Calculated properties

| compound | space group | functional | result |
|---|---|---|---|
| K₃MoF₈ | C2/c, No. 15 | DFT-HSE06 | largest unsigned sphere-projected magnetic moment among molybdenum sites 0.60 μB |
| Ba₂BiHfO₆ | I4/m, No. 87 | DFT-r2SCAN | ε″ (interband, 0.5 eV) 0.00; ε″ (interband, 0.75 eV) 0.00; ε″ (interband, 1 eV) 0.00; ε″ (interband, 1.25 eV) 0.00; ε″ (interband, 1.5 eV) 0.00; ε″ (interband, 2 eV) 0.91 |
| SrLaO₂At | P2₁/m, No. 11 | r2SCAN+rVV10 | size of the La NMR quadrupolar coupling CQ 75.6 MHz; highest La NQR frequency 16.2 MHz; electric field gradient Vzz at At -10.5 ×10²¹ V/m²; EFG asymmetry parameter η at the At site 0.81 |
| Cs₃Cr₂Br₇ | I4/mmm, No. 139 | r2SCAN+U+rVV10 | saturation magnetization 0.24 T; spin polarization ratio at the Fermi level 100 % |
| La₄GeBiTe₂ | P2/m, No. 10 | r2SCAN+rVV10 | Ge 4p-band center vs. EF (occupied states) -1.36 eV; Bi 6s electron count per atom (filled states) 1.5; Bi 6s-band center vs. EF (occupied states) -10.76 eV; Bi 6p electron count per atom (filled states) 3.6; Bi 6p-band center vs. EF (occupied states) -2.20 eV; Te 5s electron count per atom (filled states) 1.6 |
| LiCa₃SbO₆ | R3̄c, No. 167 | DFT-r2SCAN | shear modulus 56.4 GPa; Young's modulus (Y) 142 GPa; Poisson ratio 0.26; D_calc 4.16 g/cc; bulk modulus (K) 99.4 GPa; elastic anisotropy index Aᵁ 0.38 |
| AgMnIrCl₆ | P3̄1c, No. 163 | r2SCAN+U | atomic volume 22.6 Å^3/atom |
| BaRhCuZn | R3m | DFT-r2SCAN | unscreened free-carrier plasma energy ħω_p 4.42 eV; smallest principal value of unscreened ħω_p 2.79 eV; position of the lowest plasmon resonance 8.05 eV; −Re(ε)/Im(ε) at a wavelength of 633 nm 0.13; solar absorptance at zero transmittance 44 %; visible light transmittance of a 10 nm film 32 % |